Simulation summary

Crystal & Symmetry & Functional & Formation enthalpy [eV per atom] \\
\hline
ordered ZnS0.5Te0.5 & #122 & PET-MAD-S 1.6+D3(BJ) (machine-learned potential) & -0.78 \\